At the G0W0+BSE level, InGaAl2N4 (C2/m) (at 5 GPa) shows a real part of the complex refractive index at 589 nm with excitonic effects of 2.480. According to PBEsol0, C1 S1 Y2 (R3m) (-2.25% biaxial strain parallel to (11-20)) has a computed minimum direct band gap of 1.605 eV. According to r2SCAN+SOC, Rh1 Sc1 Ti1 (P4/nmm) (cell parameters taken from ScTiCu) has a computed energy band gap of 0.00 eV. According to DFT (LDA), C2 N2 Nb1 Ti3 (Pmm2) (remark: doubtful: it includes the strain energy of another functional's geometry) has a ΔH_f of -1.08 eV/atom.